With PBEsol, we obtain for Cd4NSbBr2 (I-4m2, no. 119) a calculated band gap of 0.00 eV.
With PBEsol, we obtain for V3In2N (P4_132, no. 213) a calculated band gap of 0.00 eV.
With HSE03, we obtain for ZrO2 (P42/nmc) (at 6 GPa) a calculated band gap of 5.43 eV. In the lab, ZrO2 (tetragonal, P42/nmc) at ambient pressure shows a band gap of 5.8 eV.
With optB88-vdW, we obtain for InGa3P3As (Cm) a calculated band gap of 0.58 eV.